Calculated properties

When Ga in place of Ge or Si at the interface of Si on Si0.75Ge0.25(001) (1.66×10¹⁴ per cm²) is calculated with HSE06 (remark: the alloy is an ordered stand-in), the energy relative to the main interface site (in place of Si, in the interior of Si0.75Ge0.25) is -0.01 eV, the energy relative to the main interface site (in place of Si, in the third atomic layer of Si0.75Ge0.25) is 0.00 eV, the energy relative to the main interface site (in place of Si, in the second atomic layer of Si0.75Ge0.25) is 0.01 eV and the energy relative to the main interface site (in place of Si, in the interior of Si) is 0.15 eV.